First-principles data

r2SCAN meta-GGA gives interstitial Fe at the 90° Shockley partial in Si [Fd-3m, no. 227] (Burgers vector 1/6⟨112⟩, line along ⟨110⟩, glide plane (111), core structure: glide set, with the single-period reconstruction, one defect per 15.4 Å of line) (remark: this method missed its lab check; for the charge and state that HSE06 prefers; the clean core has a lower form, which was corrected for) a defect–dislocation binding energy at E<sub>F</sub> = E<sub>V</sub> + 0.08 eV, positive for attraction of 0.36 eV and a defect–dislocation binding energy at E<sub>F</sub> = E<sub>V</sub> + 0.59 eV, positive for attraction of 0.43 eV.